DFT results

formula, space group, functional, heat of formation [eV/atom]
YSc₂Hf₃N₆, C2/m, DFT (PBEsol), -1.99
Ba₂CN₂I₂, C2/m, DFT (PBEsol), -1.36